Computed values

Within DFT (r2SCAN), hexagonal Hf6NiSi2 (hafnium nickel silicide) [No. 189] is found to have an unscreened Drude plasma energy of 3.69 eV, a minimum unscreened plasma energy over polarizations of 2.16 eV, a lowest volume plasmon energy Ep of 18.48 eV, a −ε′/ε″ (633 nm) of 0.03, a solar energy absorption of an opaque layer of 44 % and a visible light transmittance of a 10 nm film of 24 %.
PbFe3(P2O7)2 [P21/c] was studied in r²SCAN+U shifted to the HSE06 gap, where its index of refraction along b at a wavelength of 589 nm equals 1.80, its RI at 589 nm (vibration direction 38° from a) equals 1.80 and its refractive index at 589 nm at 16° to the c axis equals 1.82.
Within DFT (r2SCAN), hexagonal CaYbNi4Ge2 (calcium ytterbium nickel germanide) [No. 187] is found to have an unscreened Drude plasma energy of 4.85 eV, a minimum unscreened plasma energy over polarizations of 2.64 eV, a lowest volume plasmon energy Ep of 13.95 eV, a −ε′/ε″ (633 nm) of 0.43, a solar energy absorption of an opaque layer of 39 % and a visible light transmittance of a 10 nm film of 42 %.
monoclinic BaFe2I8 (barium iron iodide) [No. 12] was studied in r²SCAN+U+rVV10, where its theoretical Eg equals 1.3 eV.
orthorhombic intermetallic Hf3Ti2Al [No. 65] was studied in DFT (r2SCAN), where its total DOS at the Fermi energy calculated with SOC equals 0.80 per eV per atom and its cohesion energy calculated with SO coupling equals 5.29 eV per atom.
orthorhombic intermetallic La3Ru2Sn2 [No. 71] was studied in DFT (r2SCAN), where its reflectance at 450 nm equals 48 %, its reflectance at 550 nm equals 44 %, its reflectance at 633 nm equals 45 % and its reflectance at 650 nm equals 46 %.
monoclinic ZrTiMoO6 (zirconium titanium molybdenum oxide) [No. 7] was studied in r²SCAN+U, where its average Bader volume per Zr atom equals 10.0 Å³, its average Bader volume per Ti atom equals 6.9 Å³, its average Bader volume per Mo atom equals 10.7 Å³ and its average Bader volume per O atom equals 12.9 Å³.
Mg4AgGa5 [P4/mmm] was studied in DFT (r2SCAN), where its compression modulus equals 60 GPa.
monoclinic La6Ge2SiTe3 [No. 12] was studied in r²SCAN+rVV10, where its CIELAB lightness L* equals 64, its CIE 1976 a* coordinate equals -3, its CIELAB yellow-blue coordinate b* equals -5 and its chroma (C*ab) equals 5.
trigonal Cs3TlCd2Br8 (cesium thallium cadmium bromide) [No. 164] was studied in r²SCAN+rVV10, where its average Bader volume per Cs atom equals 43.3 Å³, its average Bader volume per Tl atom equals 29.4 Å³, its average Bader volume per Cd atom equals 21.4 Å³ and its average Bader volume per Br atom equals 44.8 Å³.
Within hybrid DFT (HSE06), monoclinic C4H4N2 [No. 14] is found to have a theoretical Eg of 4.0 eV.
Sr2ScF7 [P21/c] was studied in hybrid DFT (HSE06), where its theoretical smallest direct band-gap energy Eg,dir equals 9.04 eV and its theoretical band gap including spin-orbit coupling equals 9.00 eV.
Within DFT (r2SCAN), hexagonal ScCoAs (scandium cobalt arsenide) [No. 189] is found to have an electronic DOS at the Fermi energy of 0.16 per eV per atom.
orthorhombic Bi2HgNpO8 (bismuth mercury neptunium oxide) [No. 65] was studied in DFT (r2SCAN), where its average interband ε₂ between 800 and 2500 nm equals 4.3.
Within DFT (r2SCAN), hexagonal intermetallic CaPtZn [No. 194] is found to have a ρ × λ (worst axis) of 20.6 ×10⁻¹⁶ Ω m².
Within DFT (r2SCAN), orthorhombic intermetallic LiMg3Zn [No. 63] is found to have an electric field gradient (EFG) Vzz at lithium nuclei of 0.00 ×10²¹ V/m², an electric field gradient (EFG) Vzz at zinc nuclei of 1.24 ×10²¹ V/m², a ηQ(Zn) of 0.20, a Zn NQCC (absolute value) of 3.65 MHz and a Zn NQR frequency ν_NQR (highest line) of 1.09 MHz.